DFT results

According to r²SCAN, an additional Cl atom in a-Ti₄₂Si₈N₅₀ (in one cell, at the most stable site, with nearby atoms Si 2.16, Ti 2.55, Ti 3.09 Å away) (remark: a most stable site has a host atom moved to another place, and a lower one may have been missed; a learned potential made the glass) has an ω_min of the three Cl vibrational modes in the frozen-host approximation of 180 1/cm, a frozen-host Cl vibrational frequency ν_2 (second of three in ascending order) of 216 1/cm and a ν_max of the three Cl modes (host fixed) of 325 1/cm.